Computed values

When Al4AsPS3 in P-6m2 is calculated with PET-OMAD-S (machine-learned potential) (remark: doubtful: the cell and its end members may not have kept one structure), the energy of mixing from Al4P2S3 and Al4As2S3 in the P-6m2 structure is 20.23 meV/atom.